DFT results

Within r²SCAN, TaPtAl (I4mm) is found to have a resistivity times mean free path along worst axis of 30.5 ×10⁻¹⁶ Ω m².

Within r²SCAN, rhombohedral LaMgAu₄Ga₂ (R3̄m) is found to have a resistivity times mean free path along worst axis of 26.7 ×10⁻¹⁶ Ω m².

Within r²SCAN+rVV10, InSnSb (R3m, No. 160) is found to have a resistivity times mean free path along worst axis of 17.9 ×10⁻¹⁶ Ω m².

Within r²SCAN, Pd$_{3}$AgZn$_{4}$ (Pmmm, No. 47) is found to have a resistivity times mean free path along worst axis of 13.0 ×10⁻¹⁶ Ω m².

Within r²SCAN, V2MnIr2CuGa2 (P-4m2) is found to have a resistivity times mean free path along worst axis of 30.5 ×10⁻¹⁶ Ω m².

Y$_{2}$NbPd$_{9}$ (P4/mmm, No. 123) was studied in r²SCAN, where its resistivity times mean free path along worst axis equals 37.7 ×10⁻¹⁶ Ω m².

La4AuGa (P21/m) was studied in r²SCAN, where its resistivity times mean free path along worst axis equals 36.0 ×10⁻¹⁶ Ω m² and its spin polarisation of current equals 0.0 %.

Within r²SCAN, Ti$_{2}$PdGe$_{2}$ (C2/m, No. 12) is found to have a resistivity times mean free path along worst axis of 34.1 ×10⁻¹⁶ Ω m².

Y$_{4}$CNS$_{2}$ (P-3m1, No. 164) was studied in r²SCAN, where its resistivity times mean free path along worst axis equals 145 ×10⁻¹⁶ Ω m².

La$_{8}$IrSn$_{2}$ (C2/m, No. 12) was studied in r²SCAN, where its resistivity times mean free path along worst axis equals 33.4 ×10⁻¹⁶ Ω m² and its spin polarisation of current equals 3 %.

Within r²SCAN, MoCoZn$_{2}$ (P4mm, No. 99) is found to have a resistivity times mean free path along worst axis of 28.6 ×10⁻¹⁶ Ω m².

Within r²SCAN, LaY$_{2}$Pd (Pnma, No. 62) is found to have a resistivity times mean free path along worst axis of 60.9 ×10⁻¹⁶ Ω m² and a spin polarisation of current of 6 %.